First-principles data

DFT-PBEsol run on C1 N1 Ti2 (11-20) (space group R-3m, #166), 4.5 Å thick film finished: mean density of states in a window of roughly ±0.2 eV centred on E_F = 0.390 states/eV per atom
DFT-PBE run on C54-titanium disilicide (0 0 1), 4.3 Å thick film finished: mean density of states in a window of roughly ±0.2 eV centred on E_F = 0.784 states/eV per atom
DFT-r2SCAN run on Ag2 Pd1 Sn1 (1 0 0) (space group Pmmn, #59), 9.4 Å thick film finished: mean density of states in a window of roughly ±0.2 eV centred on E_F = 0.370 states/eV per atom
DFT-PBE run on Co1 Ni1 Si2 (space group Pmn2_1, #31) finished: mean density of states in a window of roughly ±0.2 eV centred on E_F = 0.356 states/eV per atom
DFT-PBE run on C3 Hf2 Ti1 (space group P-3m1, #164) finished: mean density of states in a window of roughly ±0.2 eV centred on E_F = 0.144 states/eV per atom
DFT-PBEsol run on θ-Al2Cu (space group I4/mcm), (101) surface, 3.8 Å film finished: mean density of states in a window of roughly ±0.2 eV centred on E_F = 0.487 states/eV per atom
DFT-PBEsol run on ZnGePAs (space group R3m) finished: mean density of states in a window of roughly ±0.2 eV centred on E_F = 0.236 states/eV per atom, mean Fermi speed = 4.323 10⁵ m/s
DFT-PBE run on pyrite-type palladium diselenide (0 1 0), 6.4 Å thick film finished: mean density of states in a window of roughly ±0.2 eV centred on E_F = 0.281 states/eV per atom
DFT-r2SCAN run on C1 N2 Ta3 (0 1 0) (space group Imm2, #44), 13.5 Å thick film finished: mean density of states in a window of roughly ±0.2 eV centred on E_F = 0.329 states/eV per atom
DFT-PBEsol run on Ge2 Ni1 Pt1 (0 1 0) (space group Pmc2_1, #26), 11.9 Å thick film finished: mean density of states in a window of roughly ±0.2 eV centred on E_F = 0.512 states/eV per atom
DFT-PBEsol run on B1 Fe1 Ni1 (space group Ima2, #46) finished: mean density of states in a window of roughly ±0.2 eV centred on E_F = 0.789 states/eV per atom, spin polarization ratio near the Fermi energy = -37.48 %, largest single-site spin moment (m_max) = 1.863 μB
DFT-PBE run on B2 GdZn (1 1 0), 7.7 Å thick film (remark: doubtful) finished: mean density of states in a window of roughly ±0.2 eV centred on E_F = 1.233 states/eV per atom, spin polarization ratio near the Fermi energy = -12.50 %
DFT-PBE run on Pt4 Ru1 (space group I4/mmm, #139) finished: mean density of states in a window of roughly ±0.2 eV centred on E_F = 1.249 states/eV per atom, VRH shear modulus G = 99.68 GPa, Young's modulus E in the Hill approximation = 265.5 GPa, C11 = 434.1 GPa, C12 = 158.1 GPa, C13 = 204.3 GPa
PBEsol+D3(BJ) run on As1 Cu2 (space group P4/nmm, #129) finished: mean density of states in a window of roughly ±0.2 eV centred on E_F = 0.357 states/eV per atom
DFT-PBE run on Ge1 Ni1 Si1 (1 1 0) (space group F-43m, #216), 7.8 Å thick film finished: mean density of states in a window of roughly ±0.2 eV centred on E_F = 0.282 states/eV per atom
DFT-PBEsol run on purple plague (Al2Au) (space group Fm-3m, #225) finished: mean density of states in a window of roughly ±0.2 eV centred on E_F = 0.301 states/eV per atom, mean Fermi speed = 10.96 10⁵ m/s
DFT-r2SCAN run on HfZrS2Te2 (space group Pm), sheet, 2 layers (remark: doubtful: the k-mesh, or the interpolation on it, may be too coarse) finished: mean density of states in a window of roughly ±0.2 eV centred on E_F = 0.146 states/eV per atom
DFT-PBEsol run on Mg3 Sc1, (111)-oriented film, approximately 8 Å thick, with Pt on the outermost Mg sites finished: mean density of states in a window of roughly ±0.2 eV centred on E_F = 0.818 states/eV per atom
DFT-r2SCAN run on TaTiC2 (space group P4/mmm), (110) surface, 4.4 Å film finished: mean density of states in a window of roughly ±0.2 eV centred on E_F = 0.326 states/eV per atom
DFT-PBE run on ordered NiGe0.5Si0.5 (1 0 0) (space group Pmn2_1, #31), 8.4 Å thick film finished: mean density of states in a window of roughly ±0.2 eV centred on E_F = 0.471 states/eV per atom
DFT-PBE run on TaNb (space group Cmmm), (010) surface, 11.6 Å film finished: mean density of states in a window of roughly ±0.2 eV centred on E_F = 1.374 states/eV per atom
DFT-PBE run on Ba2 O3 Pd1 (space group Immm, #71) (remark: doubtful) finished: mean density of states in a window of roughly ±0.2 eV centred on E_F = 0.145 states/eV per atom
DFT-r2SCAN run on MoSi2-type AlAu2 (0 0 1), 4.4 Å thick film (remark: doubtful) finished: mean density of states in a window of roughly ±0.2 eV centred on E_F = 0.346 states/eV per atom
DFT-PBE run on ordered PtGe0.5Si0.5, (010)-oriented film, film thickness ~12 Å, plane indexed on the ordered lattice, Pb replacing the outermost Ge atoms finished: mean density of states in a window of roughly ±0.2 eV centred on E_F = 0.426 states/eV per atom
DFT-PBEsol run on Ir1 Pt1 (11-20) (space group R-3m, #166), 8.2 Å thick film finished: mean density of states in a window of roughly ±0.2 eV centred on E_F = 1.423 states/eV per atom
DFT-r2SCAN run on CrB (space group Cmcm), (001) surface, 11.6 Å film finished: mean density of states in a window of roughly ±0.2 eV centred on E_F = 0.593 states/eV per atom, spin polarization ratio near the Fermi energy = 6.15 %, largest single-site spin moment (m_max) = 1.930 μB
DFT-PBE run on NbC, (110) film, about 13 Å thick finished: mean density of states in a window of roughly ±0.2 eV centred on E_F = 0.448 states/eV per atom
DFT (LDA) run on C3 N1 Zr4 (space group R-3m, #166) finished: mean density of states in a window of roughly ±0.2 eV centred on E_F = 0.165 states/eV per atom
DFT-PBE run on As1 Ga1 Ni2 (space group Pmc2_1, #26) finished: mean density of states in a window of roughly ±0.2 eV centred on E_F = 0.375 states/eV per atom
DFT-PBE run on Si6 Ta2 Ti1 (0 0 1) (space group C222, #21), 19.7 Å thick film finished: mean density of states in a window of roughly ±0.2 eV centred on E_F = 0.489 states/eV per atom
WC run on Cu (copper), (001)-oriented film, approximately 11 Å thick, with Co on the outermost Cu sites finished: mean density of states in a window of roughly ±0.2 eV centred on E_F = 0.928 states/eV per atom, spin polarization ratio near the Fermi energy = -64.43 %, largest single-site spin moment (m_max) = 1.899 μB
PBE+D3(BJ) run on ordered Zr0.5Ti0.5Se2 (space group P2/m, #10) finished: mean density of states in a window of roughly ±0.2 eV centred on E_F = 0.213 states/eV per atom